Calculations on a single Ga adatom on clean GaAs(110) with r²SCAN+rVV10 yield a nearest Ga neighbor distance at the minimum-energy binding site of 2.70 Å, an adatom height at the lowest-energy site, relative to the outermost atom of the clean surface of 1.15 Å, a Bader charge in the most favourable adsorption site of 0.35 e and an adatom spin moment magnitude (Hirshfeld) at the preferred adsorption site of 0.36 μ_B.